First-principles data

OH-terminated amorphous Al2O3 (7.2 OH nm⁻²), reaction O-H* + MoO2Br2 → O-MoO2Br* + HBr at a full inhibitor layer of acetylacetone (enol) (bound by Hacac + OH* → C5H7O2* + H2O; 3.6 per nm²), less one molecule per cell,, lateral cell area: 1.11 nm²
functional: ωB97M-V//r2SCAN+rVV10
remark: not checked against measurements; an unconfirmed saddle; one patch of a glass that a learned potential made; the slab has a lower form
apparent activation energy relative to the separated reactants: -0.73 eV
surface reaction barrier starting from the adsorbed state: 0.52 eV
increase in TS energy caused by the inhibitor, relative to the uninhibited surface, each at its best site: 0.20 eV

cubic W in Im-3m, freestanding 0.63 nm (100) film, 4-atomic-layer-thick film
functional: PBEsol + non-self-consistent spin-orbit coupling on rescaled r2SCAN geometries
remark: functionals differ widely on its moments
N(EF): 1.41 states/(eV atom)

polar o-HfO2 with 3.12% of the cations replaced by Sr and 1.56% of the O sites left vacant as compensation, (111)-oriented film at +1% epitaxial strain, biaxial, one Hf31SrO63 special quasirandom structure, uniform switching in which polar layers become spacers and vice versa
functional: DFT (PBEsol)
remark: the same calculation in r2SCAN+rVV10 missed its lab check; another path to the same state is lower; real films switch at far lower fields
Ec,int from the path's maximum slope, forward direction: 14.0 MV/cm
intrinsic Ec from the steepest slope of the path (backward): 12.9 MV/cm

4H-SiC in P63mc, B on C's site next to F on C's site, 4H polytype, charge +1, spin 1/2, on the quasi-cubic site of C and the quasi-cubic site of C, about C1 symmetry, nucleus: C with 4 Si at 1.84 to 1.89 Å, 1.84 Å from the atom with the most spin
functional: hybrid DFT (HSE06)
remark: this charge is never the stable one
A(¹³C) principal value (smallest in magnitude): 4.66 MHz
¹³C hyperfine principal value A2 (intermediate in magnitude): 5.14 MHz
largest-magnitude principal component of the carbon-13 HFC tensor: 14.6 MHz
core-polarization correction to the ¹³C Fermi-contact hyperfine coupling: -2.32 MHz

freestanding ZrO2 membrane with (100) faces and 8 cation layers, derived from the tetragonal P42/nmc polymorph, Miller indices refer to a 3.6 × 3.6 × 5.2 Å cell, 2×1 supercell, clean surfaces
functional: r2SCAN on r2SCAN+rVV10 geometries
remark: not checked against measurements; the film left that phase as it relaxed, and what it became depends on the search
surface excess energy per unit area relative to the parent crystal, averaged over both sides: 1.311 J m-2
total energy relative to the bulk m-phase (P21/c): 462.4 meV per cation
magnitude of the vacuum-level step across the film: 0.00 eV

amorphous InGaZnO4 (a-InGaZnO4), O atom (bonded to 3 In and 1 Zn; 2.49 Å from the defect) at an O vacancy (charge +2; the missing O was bonded to 3 In and 1 Zn; nearest metals In at 2.2 Å, Zn at 2.3 Å, In at 2.4 Å, In at 2.6 Å and Ga at 3.1 Å)
functional: DFT (r2SCAN)
remark: not checked against measurements; a learned potential made the glass; without the cell's charged background, about 0.2 eV higher per unit of positive charge; with the core hole its sign may differ
initial-state chemical shift of the O 1s binding energy from its mean in the defect-free film: 0.62 eV
O 1s binding energy shift in the initial-state approximation, relative to the same atom without the defect: 0.50 eV

the gas-phase oxidative addition Mo(CO)5 + SiH2Cl2 → Mo(SiH2Cl)Cl(CO)5
functional: r2SCAN-D4//ωB97X-D3(BJ)
remark: the same calculation in ωB97M-V missed its lab check on activation energies
enthalpy of activation at 298 K (singlet pathway, from separated reactants): 13.3 kJ/mol

wurtzite AlN in P63mc, arsenic incorporated on the aluminum sublattice (As(Al)), charge -3, spin 1/2, about C1 symmetry, nucleus: As with 1 N at 2.01 Å and 2 Al at 2.52 to 2.58 Å, part of the defect and with the most spin
functional: r2SCAN on HSE06 geometries
remark: this charge is never the stable one
quadrupole coupling constant e²qQ/h of ⁷⁵As: -324 MHz
net unpaired spin inside the atomic Voronoi polyhedron: 0.444 electrons

O vacancy near the interface of Hf0.5Zr0.5O2/SiO2 on Si(001), 1.8 Å into the amorphous Hf0.5Zr0.5O2 from interface 3, the second interface of SiO2 with Hf0.5Zr0.5O2, at a site bonded to 1 Hf + 1 Si, Fermi level at the VBM of Si, against O2 molecules
functional: HISS
remark: one site in one model; not converged with the cell's size; a lower structure may be missing; not checked against measurements
formation energy for a defect charge of +2: 6.47 eV

TiSi2 in Fddd, interstitial Nb
functional: RPBE on r2SCAN geometries
remark: not checked against measurements; a lower, disordered structure isn't counted; it pushes an atom of Ti off its site
dissolution energy of Nb, referenced to bulk Nb: 2.59 eV

2H-MoTe2 in P63/mmc, Si on Mo's site, with the pure elements as reservoirs
functional: hybrid DFT (HSE06)
remark: a hybrid suits this metal reservoir poorly; not checked against measurements
defect formation enthalpy with the Fermi energy at midgap: 2.81 eV
preferred defect charge q with the electron chemical potential at mid-gap: 0.00 e
defect formation energy at the valence band maximum (q = +1): 2.52 eV
defect formation energy at the valence band maximum (q = 0): 2.81 eV
defect formation energy at the valence band maximum (q = -1): 3.43 eV
defect formation energy at the valence band maximum (q = -2): 4.56 eV

F on O's site in amorphous In-Ga oxide (In:Ga = 1:2), charge +1, as a fluoride ion, with F bonded to Ga at 1.96 Å, Ga at 2.04 Å, Ga at 2.20 Å
functional: DFT (r2SCAN)
remark: a learned potential made the glass
highest harmonic vibrational frequency of the defect atoms (host fixed): 427 cm^-1
AIM charge q(F) of that atom: -0.81 e